DFT results

crystal; space group; functional; result
Nb2InF11; Ibam, no. 72; r²SCAN shifted to the HSE06 gap; "refractive index at 589 nm (along a) 1.63; refractive index at 589 nm (along b) 1.71; refractive index at 589 nm (along c) 1.72"
BiCaRb; P4/nmm, no. 129; r²SCAN+rVV10 shifted to the HSE06 gap; "refractive index at 589 nm (across c) 3.21; refractive index at 589 nm (along c) 3.41"
thulium digermanate (Tm2Ge2O7); P4_12_12, no. 92; r²SCAN shifted to the HSE06 gap; "refractive index at 589 nm (across c) 1.84; refractive index at 589 nm (along c) 1.82"
RbLa(NH2)4; C2/c; r²SCAN shifted to the HSE06 gap; "refractive index at 589 nm (at 48° from a) 1.65; refractive index at 589 nm (at 21° from c) 1.68; refractive index at 589 nm (along b) 1.70"